Al(CH3)ClF adsorbed on Al-terminated Al3Ti(110); detailed balance with unit sticking on rev-vdW-DF2 (remark: this method missed its lab check on binding energies); lg(k_des/s⁻¹) at T = 200 °C -1.1; lg(k_des/s⁻¹) at T = 300 °C 2.1; lg(k_des/s⁻¹) at T = 400 °C 4.3
C2H2 adsorbed on Al-terminated γ-TiAl(110); detailed balance with unit sticking on r²SCAN+rVV10//rev-vdW-DF2 (remark: the same calculation in rev-vdW-DF2 missed its lab check on binding energies; the slab's lower magnetic state isn't used); lg(k_des/s⁻¹) at T = 200 °C -13.0; lg(k_des/s⁻¹) at T = 300 °C -7.8; lg(k_des/s⁻¹) at T = 400 °C -4.1